Calculated properties

With PBE+D3(BJ), we obtain for ordered MoSe1.25Te0.75 (Pm) (-1.5% equibiaxial strain in (001), other strain components zero) a strain energy per atom of 6.123 meV/atom and an average in-plane stress (tensile positive) of -3.141 GPa.